| Crystal | Case | Functional | Remark | Result |
|---|---|---|---|---|
| vacuum-separated HfO2 (100) slab containing 6 cation planes and constructed from the antipolar orthorhombic structure (space group Pbca) | indexing cell 10.0 Å × 5.2 Å × 5.0 Å, O-to-NH substitution density of 1 per 26 Å² per side | r2SCAN+rVV10 | the same calculation in HSE06 missed its lab check; sensitive to the arrangement of H; the k-mesh can miss a band edge | ionisation energy I from bulk Ev (mean of top and bottom faces) 7.12 eV |
| free-standing (001) slab of polar orthorhombic (Pca21) Hf0.5Zr0.5O2 with 6 cation layers | polar axis c, Hf and Zr in alternate planes, at -1.5% biaxial strain, bare, faces named by its polarization as cut | r2SCAN+rVV10 | not checked against measurements; the film left that phase as it relaxed, and what it became depends on the search; the k-mesh can miss a band edge | ionization energy I at the face with positive polarization charge 7.47 eV; ionization energy (IE) at the face with negative polarization charge 7.48 eV; electron affinity E_vac − EC on the side with positive bound polarization charge 3.26 eV; Eea (negatively polarised face) 3.26 eV; theoretical Eg (counting any surface states) 4.2 eV |
| vacuum-separated ZrO2 (210) slab containing 7 cation planes and constructed from the antipolar orthorhombic structure (space group Pbca) | indexed with a = 10.1 Å, b = 5.3 Å, c = 5.1 Å, no adsorbates | r2SCAN+rVV10 | not checked against measurements; the k-mesh can miss a band edge | ionisation energy I measured to the upper of the slab's two vacuum levels 5.58 eV; ionization energy of the surface with the lower vacuum level 5.45 eV; electron affinity of the surface with the higher vacuum level 2.01 eV; electron affinity relative to the lower of the film's two vacuum levels 1.88 eV; theoretical Eg (counting any surface states) 3.6 eV |
| a free-standing (001) film of 6 cation layers cut from brookite (Pbca) TiO2 | indexed on a 9.2 × 5.4 × 5.1 Å cell, with 1 × (O replaced by 2 F) on each face per 50 Å² cell | r2SCAN+rVV10 | not checked against measurements; the k-mesh can miss a band edge | mean IE of the two faces 7.75 eV; EA (average of both surfaces) 5.05 eV; theoretical Eg (counting any surface states) 2.7 eV |
| a free-standing (001) film of 3 cation layers cut from α-PbO2-type (Pbcn) GeO2 | indexed on a 4.3 × 5.3 × 4.8 Å cell, bare | HSE06 on r2SCAN+rVV10 geometries | not checked against measurements; it may have no barrier to the lower form; only metastable; the k-mesh can miss a band edge | mean IE of the two faces 8.69 eV; EA (average of both surfaces) 4.83 eV; theoretical Eg (counting any surface states) 3.9 eV |